Q: What does PBEsol ΔSCF on r2SCAN+rVV10 geometries give for a surface Al atom (bonded to 3 O, and to I of the adsorbate; 0.8 Å above the adsorbate-free surface's top heavy atom; one of 3 alike) beside reacted SiI4 (split into I3Si (on Al and O) and I (on Al)) on bare α-Al2O3(0001) (coverage 0.73 per nm²) (remark: its lab check passed, but had no case like this; its calibration, in a metal, may not carry over; other products may be lower)?
A: The Al 2p3/2 binding energy (referenced to the vacuum level of the adsorbate-free surface, calibrated to one measured line) is 78.69 eV.

Q: What does r2SCAN ΔSCF on r2SCAN+rVV10 geometries give for an Al atom (in AlCl2; bonded to 2 Cl, and to 2 F of the surface) of reacted AlCl3 (split into AlCl2 (on Al and F) and Cl (on Al)) on AlN(0001) with 75% F coverage relative to the top-layer Al sites (adsorbate coverage of 1.00 per nm²) (remark: its lab check passed, but had no case like this; the slab has an unscreened polarization field; the slab's own field lowers the top's lines by roughly 0.55 eV against the substrate's; its calibration, in a metal, may not carry over; other products may be lower)?
A: The Al 2p3/2 binding energy (referenced to the vacuum level of the adsorbate-free surface, calibrated to one measured line) is 82.58 eV.